Computed values

r2SCAN gives the Mg 2p core level of Bi2MgHfO6 [P21/c] (reference: magnesium, in space group 194) a core-electron binding energy (CEBE) measured from the VB top of 48.35 eV, a core-level ΔE$_b$ of -1.15 eV, a core-level shift excluding final-state screening of -3.12 eV and a core-level shift due to final-state effects of 1.97 eV.

r2SCAN predicts that the Sn 3d core level of Mg2SnO4 [P4122] (reference: white tin, in space group 141) has a core-electron binding energy (CEBE) measured from the VB top of 484.10 eV, a core-level ΔE$_b$ of -0.80 eV, a core-level shift excluding final-state screening of -2.83 eV and a core-level shift due to final-state effects of 2.03 eV.

r2SCAN+U predicts that the P 2p3/2 XPS peak of grattarolaite (Fe$_3$O$_3$(PO$_4$)) [R3m] has a core-electron binding energy (CEBE) measured from the VB top of 132.65 eV.

r2SCAN predicts that the S 2p core level of Sb2AsS2 [C2/m] (reference: 2H-TaS2, in space group 194) has a core-electron binding energy (CEBE) measured from the VB top of 161.40 eV, a core-level ΔE$_b$ of 0.59 eV, a core-level shift excluding final-state screening of 0.63 eV and a core-level shift due to final-state effects of -0.04 eV.

r2SCAN predicts that the Be 1s XPS peak of BeZnGe$_2$As$_4$ [I-4] (reference: beryllium, in space group 194) has a core-electron binding energy (CEBE) measured from the VB top of 111.86 eV, a core-level ΔE$_b$ of 0.06 eV, a core-level shift excluding final-state screening of 0.11 eV and a core-level shift due to final-state effects of -0.05 eV.

r2SCAN gives the Zn 2p core level of Zn4InGaO7 [P63/mmc] (reference: zinc, in space group 194) a core-electron binding energy (CEBE) measured from the VB top of 1019.74 eV, a core-level ΔE$_b$ of -2.06 eV, a core-level shift excluding final-state screening of -4.18 eV and a core-level shift due to final-state effects of 2.12 eV.

r2SCAN gives the As 3d XPS peak of löllingite-type ruthenium diarsenide (reference: arsenic, in space group 166) a core-electron binding energy (CEBE) measured from the VB top of 40.47 eV, a core-level ΔE$_b$ of -1.23 eV, a core-level shift excluding final-state screening of -1.22 eV and a core-level shift due to final-state effects of -0.01 eV.

HSE06 gives the Ba 3d5/2 core level of Ba4HfO6 [R-3c] a core-electron binding energy (CEBE) measured from the VB top of 773.51 eV.

HSE06 gives the Ta 4f7/2 core level of Li2TaNbO6 [R3] a core-electron binding energy (CEBE) measured from the VB top of 22.29 eV.

HSE06 predicts that the Zn 2p3/2 XPS peak of sanmartinite (zinc tungstate) has a core-electron binding energy (CEBE) measured from the VB top of 1015.92 eV.

r2SCAN gives the Si 2p XPS peak of wurtzite-stannite copper zinc silicon sulfide (reference: silicon, in space group 227) a core-electron binding energy (CEBE) measured from the VB top of 101.24 eV, a core-level ΔE$_b$ of 2.45 eV, a core-level shift excluding final-state screening of 2.06 eV and a core-level shift due to final-state effects of 0.39 eV.

HSE06 gives the S 2p3/2 XPS peak of CsFe$_2$S$_3$ [Cmcm] a core-electron binding energy (CEBE) measured from the VB top of 160.12 eV.

r2SCAN gives the N 1s XPS peak of Al$_7$BN$_8$ [Cm] (reference: TiN, in space group 225) a core-electron binding energy (CEBE) measured from the VB top of 395.01 eV, a core-level ΔE$_b$ of -2.16 eV, a core-level shift excluding final-state screening of -3.78 eV and a core-level shift due to final-state effects of 1.62 eV.

HSE06 gives the In 3d5/2 XPS peak of In$_7$AlAs$_8$ [F-43m] a core-electron binding energy (CEBE) measured from the VB top of 441.23 eV.

r2SCAN predicts that the Ba 3d XPS peak of orthorhombic antiperovskite Ba$_3$GeO (reference: barium, in space group 229) has a core-electron binding energy (CEBE) measured from the VB top of 780.01 eV, a core-level ΔE$_b$ of -0.49 eV, a core-level shift excluding final-state screening of -1.07 eV and a core-level shift due to final-state effects of 0.58 eV.

HSE06 predicts that the O 1s core level of Ca2Ga2O5 [Ima2] has a core-electron binding energy (CEBE) measured from the VB top of 527.18 eV.

HSE06 predicts that the Te 3d5/2 XPS peak of HfTe$_3$O$_8$ [Ia-3] has a core-electron binding energy (CEBE) measured from the VB top of 570.61 eV.

HSE06 gives the Sn 3d5/2 XPS peak of TiSn$_3$O$_8$ [Immm] a core-electron binding energy (CEBE) measured from the VB top of 481.09 eV.

r2SCAN predicts that the Si 2p XPS peak of α-quartz silica [P3$_2$21] (reference: silicon, in space group 227) has a core-electron binding energy (CEBE) measured from the VB top of 99.91 eV, a core-level ΔE$_b$ of 1.12 eV, a core-level shift excluding final-state screening of -1.61 eV and a core-level shift due to final-state effects of 2.73 eV.

HSE06 gives the Ba 3d5/2 core level of Ba2WO5 [Pnma] a core-electron binding energy (CEBE) measured from the VB top of 773.29 eV.

r2SCAN predicts that the Sr 3d XPS peak of Ba$_7$SrTi$_8$O$_{24}$ [I4mm] (reference: strontium, in space group 225) has a core-electron binding energy (CEBE) measured from the VB top of 131.62 eV, a core-level ΔE$_b$ of -2.58 eV, a core-level shift excluding final-state screening of -4.15 eV and a core-level shift due to final-state effects of 1.57 eV.

r2SCAN predicts that the Si 2p core level of La2SiO5 [P21/c] (reference: silicon, in space group 227) has a core-electron binding energy (CEBE) measured from the VB top of 98.88 eV, a core-level ΔE$_b$ of 0.09 eV, a core-level shift excluding final-state screening of -1.85 eV and a core-level shift due to final-state effects of 1.94 eV.

r2SCAN gives the Ag 3d XPS peak of Ag$_2$CdGeS$_4$ [Pmn2$_1$] (reference: silver, in space group 225) a core-electron binding energy (CEBE) measured from the VB top of 367.36 eV, a core-level ΔE$_b$ of -0.94 eV, a core-level shift excluding final-state screening of -1.88 eV and a core-level shift due to final-state effects of 0.94 eV.

HSE06 predicts that the Mo 3d5/2 XPS peak of WMoSe$_4$ [P-6m2] has a core-electron binding energy (CEBE) measured from the VB top of 227.20 eV.

r2SCAN predicts that the Th 4f XPS peak of ThNiSn [F-43m] (reference: thorium, in space group 225) has a core-electron binding energy (CEBE) measured from the VB top of 333.38 eV, a core-level ΔE$_b$ of 0.28 eV, a core-level shift excluding final-state screening of -0.37 eV and a core-level shift due to final-state effects of 0.66 eV.

r2SCAN gives the Zn 2p XPS peak of hexagonal zinc selenide (reference: zinc, in space group 194) a core-electron binding energy (CEBE) measured from the VB top of 1021.25 eV, a core-level ΔE$_b$ of -0.55 eV, a core-level shift excluding final-state screening of -1.72 eV and a core-level shift due to final-state effects of 1.17 eV.

r2SCAN gives the O 1s core level of Fe2P2O7 [P-1] (reference: IrO2, in space group 136) a core-electron binding energy (CEBE) measured from the VB top of 532.47 eV, a core-level ΔE$_b$ of 2.47 eV, a core-level shift excluding final-state screening of -0.10 eV and a core-level shift due to final-state effects of 2.57 eV.

r2SCAN predicts that the S 2p XPS peak of platinum(II) sulfide [P4$_2$/m] (reference: 2H-TaS2, in space group 194) has a core-electron binding energy (CEBE) measured from the VB top of 162.48 eV, a core-level ΔE$_b$ of 1.67 eV, a core-level shift excluding final-state screening of 1.61 eV and a core-level shift due to final-state effects of 0.06 eV.

r2SCAN predicts that the Zn 2p XPS peak of Cd$_3$ZnTe$_4$ [P-43m] (reference: zinc, in space group 194) has a core-electron binding energy (CEBE) measured from the VB top of 1021.51 eV, a core-level ΔE$_b$ of -0.29 eV, a core-level shift excluding final-state screening of -1.22 eV and a core-level shift due to final-state effects of 0.92 eV.

r2SCAN gives the O 1s XPS peak of tetragonal zinc orthotitanate (reference: IrO2, in space group 136) a core-electron binding energy (CEBE) measured from the VB top of 528.33 eV, a core-level ΔE$_b$ of -1.67 eV, a core-level shift excluding final-state screening of -2.95 eV and a core-level shift due to final-state effects of 1.28 eV.

r2SCAN gives the Te 3d XPS peak of wurtzite magnesium telluride (reference: NiTe2, in space group 164) a core-electron binding energy (CEBE) measured from the VB top of 571.53 eV, a core-level ΔE$_b$ of -1.09 eV, a core-level shift excluding final-state screening of -2.56 eV and a core-level shift due to final-state effects of 1.46 eV.

HSE06 predicts that the Bi 4f7/2 XPS peak of cubic potassium bismuthate [Pn-3] has a core-electron binding energy (CEBE) measured from the VB top of 154.36 eV.